Computed values

Calculations on La₃CO₂ [#71] with DFT-r2SCAN yield a R at λ = 450 nm of 17 %, a R at λ = 550 nm of 22 %, a R at λ = 633 nm of 24 % and a R at λ = 650 nm of 26 %.
Calculations on GaRhLa [#129] with DFT-r2SCAN yield a R at λ = 450 nm of 50 %, a R at λ = 550 nm of 54 %, a R at λ = 633 nm of 53 % and a R at λ = 650 nm of 54 %.
With r2SCAN+rVV10, we obtain for Al₂Sr₂Br [#166] a R at λ = 450 nm of 36 %, a R at λ = 550 nm of 45 %, a R at λ = 633 nm of 48 % and a R at λ = 650 nm of 47 %.
Calculations on Ag6GeO4(SeO4) [I41/amd] with DFT-r2SCAN yield a R at λ = 450 nm of 21 %, a R at λ = 550 nm of 20 %, a R at λ = 633 nm of 20 % and a R at λ = 650 nm of 19 %.
Calculations on InCd₂Ca [#63] with DFT-r2SCAN yield a R at λ = 450 nm of 68 %, a R at λ = 550 nm of 68 %, a R at λ = 633 nm of 64 % and a R at λ = 650 nm of 64 %.
Calculations on Ga₂PdSrGe [#44] with DFT-r2SCAN yield a R at λ = 450 nm of 54 %, a R at λ = 550 nm of 53 %, a R at λ = 633 nm of 52 % and a R at λ = 650 nm of 52 %.
With DFT-r2SCAN, we obtain for CuPdSr₃ [#11] a R at λ = 450 nm of 43 %, a R at λ = 550 nm of 50 %, a R at λ = 633 nm of 57 % and a R at λ = 650 nm of 57 %.
Calculations on Zn₅CuSr₂ [#63] with DFT-r2SCAN yield a R at λ = 450 nm of 67 %, a R at λ = 550 nm of 67 %, a R at λ = 633 nm of 72 % and a R at λ = 650 nm of 72 %.
With DFT-r2SCAN, we obtain for WTa₃ [#166] a R at λ = 450 nm of 48 %, a R at λ = 550 nm of 48 %, a R at λ = 633 nm of 48 % and a R at λ = 650 nm of 48 %.
With DFT-r2SCAN, we obtain for Pt₈La₃Ca [#160] a R at λ = 450 nm of 51 %, a R at λ = 550 nm of 53 %, a R at λ = 633 nm of 59 % and a R at λ = 650 nm of 60 %.
With DFT-r2SCAN, we obtain for Zn₂PdNi [#123] a R at λ = 450 nm of 46 %, a R at λ = 550 nm of 57 %, a R at λ = 633 nm of 60 % and a R at λ = 650 nm of 60 %.
Calculations on Ga₃Mg₂ [#127] with DFT-r2SCAN yield a R at λ = 450 nm of 80 %, a R at λ = 550 nm of 77 %, a R at λ = 633 nm of 63 % and a R at λ = 650 nm of 60 %.
With DFT-r2SCAN, we obtain for InAuPdMg [#216] a R at λ = 450 nm of 53 %, a R at λ = 550 nm of 38 %, a R at λ = 633 nm of 66 % and a R at λ = 650 nm of 73 %.
Calculations on AlCoFe₂ [#47] with DFT-r2SCAN yield a R at λ = 450 nm of 51 %, a R at λ = 550 nm of 50 %, a R at λ = 633 nm of 55 % and a R at λ = 650 nm of 56 %.
With DFT-r2SCAN, we obtain for Ga₄ZnCu [#140] a R at λ = 450 nm of 82 %, a R at λ = 550 nm of 79 %, a R at λ = 633 nm of 80 % and a R at λ = 650 nm of 79 %.
With DFT-r2SCAN, we obtain for ZnHf₅ [#123] a R at λ = 450 nm of 48 %, a R at λ = 550 nm of 52 %, a R at λ = 633 nm of 52 % and a R at λ = 650 nm of 53 %.